With GGA-PBEsol, we obtain for Cd₂ZnTe₃ (space group Pm, #6) a me* of 0.06 mₑ.

With rev-vdW-DF2, we obtain for ordered Hf₀.₅Zr₀.₅O₂ (space group C2/m, #12) a me* of 1.08 mₑ.

Calculations on In5Al2GaTe8 (space group C2) with GGA-PBEsol (remark: doubtful: the gap is so narrow that the bands may be inverted) yield a me* of 0.16 mₑ.

Calculations on a sheet of Sb2Ge3O9 (space group P63/m) (2 layers) with DFT-LDA yield a me* of 1.97 mₑ.

Calculations on GaScO3 (space group R32) with GGA-PBEsol yield a me* of 0.44 mₑ.

With DFT-LDA, we obtain for a sheet of SnO2 (space group P63mc) (2 layers) a me* of 0.28 mₑ.

With PBE+D3(BJ), we obtain for an atomically thin sheet of 4H-SnS₂ (space group P6₃mc, #186) (1 ML) a me* of 0.38 mₑ.

With GGA-PBE, we obtain for Sc2InAl2N5 (space group Cm) a me* of 0.56 mₑ.

Calculations on a sheet of HfSSe (space group C2/m) (3 layers) with PBE+D3(BJ) yield a me* of 0.44 mₑ.

With GGA-PBE, we obtain for ordered Cd₀.₄Hg₀.₂Zn₀.₄Se₀.₂S₀.₈ (space group Cm, #8) a me* of 0.09 mₑ.

Calculations on ScInAlN₃ (space group P3m1, #156) with GGA-PBE yield a me* of 0.54 mₑ.

Calculations on Na₂LiN₃O₆ (space group Imm2, #44) with GGA-PBE yield a me* of 4.44 mₑ.